r²SCAN gives neutral Vac_Ni in GaNi₂V in P6₃/mmc (32-atom host supercell) (remark: doubtful) an average outward breathing displacement of the defect's nearest neighbours of -0.128 angstrom and a displacement d_max of the most displaced host atom of 1.128 angstrom.
r²SCAN gives neutral V_Y (14-fold site) in Zn₂RhY₃ in P4/mmm (24-atom host supercell) an average outward breathing displacement of the defect's nearest neighbours of -0.176 angstrom and a displacement d_max of the most displaced host atom of 1.536 angstrom.
GGA-PBEsol predicts that a neutral Sn vacancy (site 1 of 3) in Sn3Si13 in Cm (48-atom cell) has an average outward breathing displacement of the defect's nearest neighbours of -0.663 angstrom and a displacement d_max of the most displaced host atom of 0.783 angstrom.
r²SCAN gives a neutral Fe-on-Rh antisite in Fe7Rh in Im-3m (32-atom cell) an average outward breathing displacement of the defect's nearest neighbours of -0.032 angstrom and a displacement d_max of the most displaced host atom of 0.032 angstrom.
r²SCAN predicts that a neutral Se vacancy (site 3 of 6) in Rb2Si2Se5 in C2/c (36-atom cell) has an average outward breathing displacement of the defect's nearest neighbours of -0.407 angstrom and a displacement d_max of the most displaced host atom of 1.105 angstrom.
r²SCAN gives neutral V_Ag in Ga₂AgRh₂ in P4/mbm (30-atom host supercell) an average outward breathing displacement of the defect's nearest neighbours of -0.174 angstrom and a displacement d_max of the most displaced host atom of 1.385 angstrom.
r²SCAN predicts that neutral V_Ag in Zn₂Ag₂SrBa in P-3m1 (24-atom host supercell) has an average outward breathing displacement of the defect's nearest neighbours of 0.074 angstrom and a displacement d_max of the most displaced host atom of 0.076 angstrom.
GGA-PBEsol gives neutral V_Ni (next to 8 Ni and 4 Sb) in Ni₆CoSb in P4/mmm (32-atom host supercell) an average outward breathing displacement of the defect's nearest neighbours of -0.023 angstrom and a displacement d_max of the most displaced host atom of 0.075 angstrom.